Calculated properties

Mg2NbO3 [C2/m] | PBEsol+DMFT | largest long-lived d-shell local moment in the paramagnetic state 1.024 Bohr magnetons | maximum short-time (τ = 0) d-shell moment 1.797 Bohr magnetons | m*/m$_{band}$ 2.941
Zn$_{3}$Hg$_{3}$Se$_{5}$Te [P3m1, no. 156] | PBEsol | atomic volume 26.5 Å³ per atom
CaV3O8 [P21/m] | r²SCAN | maximum local spin moment 0.913 Bohr magnetons
SiC [P-4m2, no. 115] | SCAN+rVV10 | density of states within about 0.2 eV of the Fermi energy 0.225 states/eV per atom
Mn2Fe3Co2Pt [C2/m], +3.6% uniaxial strain along [001] | PBEsol | maximum first-shell bond length around manganese 2.507 Å | average transverse strain -1.300 %
Ag$_{7}$Cu [I4/mmm, no. 139] | GFN1-xTB (tight binding) (remark: without LO-TO splitting) | highest-frequency Γ mode without LO–TO splitting 166 cm^-1
CuCN2 [R-3m], -4.5% uniaxial strain along [0001], other dimensions held | TM | density of states within about 0.2 eV of the Fermi energy 0.459 states/eV per atom | average electron speed at the Fermi level 4.089 10⁵ m/s | strain energy E$_{s}$ 26.54 meV/atom | uniaxial stress (tension positive) -18.95 GPa
ordered CrS$_{1.5}$Se$_{0.5}$ [P3m1, no. 156], +1% equibiaxial strain in (0001) | HSE06+D3(BJ) | theoretical minimum direct band gap 0.742 eV
F [R-3m, no. 166] | r²SCAN+D3(BJ) (remark: doubtful: two programs disagree under rVV10) | conduction-band effective mass 1.71 m_e
MnPd$_{8}$ [I4/mmm, no. 139], -1.5% equibiaxial strain in (110) | HLE17 | density of states within about 0.2 eV of the Fermi energy 0.897 states/eV per atom | spin polarization near E$_{F}$ -36.40 % | maximum local spin moment 4.360 Bohr magnetons
SrPbCr$_{2}$O$_{8}$ [I-4m2, no. 119], at the lattice parameters of SrCaCr$_{2}$O$_{8}$ | HSE06+BSE | exciton binding energy (lowest direct state) 1.643 eV | E$_{opt}$ (first bright exciton) 2.485 eV
V$_{8}$CrW$_{3}$ [C2/m, no. 12] | MACE-MPA-0 (machine-learned potential) | formation enthalpy -0.02 eV per atom
CoPtNi$_{2}$Cu$_{4}$ [I4mm, no. 107] | PET-OMat-S (machine-learned potential) (remark: without LO-TO splitting) | highest-frequency Γ mode without LO–TO splitting 259 cm^-1
Pb$_{5}$C$_{2}$Ge$_{3}$ [R3m, no. 160] | PET-OMAD-S (machine-learned potential) | atomic volume 26.0 Å³ per atom
Li2TlICl2 [I-42m] | rMS-RPBEl | atomic volume 29.4 Å³ per atom
Ba$_{3}$Ti$_{2}$O$_{7}$ [Imm2, no. 44], -3% equibiaxial strain in (010) | r²SCAN | theoretical minimum direct band gap 2.455 eV
Hf$_{4}$Mn [Ibam, no. 72] | r²SCAN (remark: doubtful: it includes the strain energy of another functional's geometry) | formation enthalpy 0.09 eV per atom
KAl2TaO6 [R-3] | M06-HF | theoretical energy band gap 12.81 eV
elpasolite Cs$_{2}$LiLaI$_{6}$ | HSE06 | theoretical minimum direct band gap 4.139 eV
HgInGa4Se8 [P-42m] | BEEF-vdW | density of states within about 0.4 eV of the Fermi energy 0.301 states/eV per atom
W$_{2}$ReTe$_{4}$Se$_{2}$ [P3m1, no. 156] | SevenNet-0 (machine-learned potential) (remark: doubtful: it includes the strain energy of another functional's geometry) | formation enthalpy -0.14 eV per atom
ScSe [P6$_{3}$/mmc, no. 194] | PET-OMat-S (machine-learned potential) | polycrystalline shear modulus in the Voigt-Reuss-Hill approximation 41.06 GPa | Hill Young's modulus E$_{H}$ 105.5 GPa | elastic tensor component C$_{11}$ 115.5 GPa | elastic tensor component C$_{12}$ 42.97 GPa | elastic tensor component C$_{13}$ 75.74 GPa | elastic tensor component C$_{33}$ 137.7 GPa
Ni$_{2}$PdAl [P4/mmm, no. 123] | PBEsol+SOC | density of states within about 0.2 eV of the Fermi energy 0.906 states/eV per atom | maximum local spin moment 0.289 Bohr magnetons | maximum absolute m$_{orb}$ over all atomic sites 0.019 Bohr magnetons
LiTaPtZn [F-43m] | r²SCAN | atomic volume 14.4 Å³ per atom